DFT results

- monoclinic Hf2CoAs [P21/m]: r2SCAN meta-GGA resistivity times mean free path along worst axis 30.2 ×10⁻¹⁶ Ω m²
- tetragonal LaIn2Ga2 [I4/mmm]: r2SCAN meta-GGA resistivity times mean free path along worst axis 17.7 ×10⁻¹⁶ Ω m²
- tetragonal CoIr2 [I4/mmm]: r2SCAN meta-GGA resistivity times mean free path along worst axis 9.28 ×10⁻¹⁶ Ω m²
- Ba5P2 [C2/c]: r2SCAN+rVV10 resistivity times mean free path along worst axis 117 ×10⁻¹⁶ Ω m², spin polarisation of current 96 %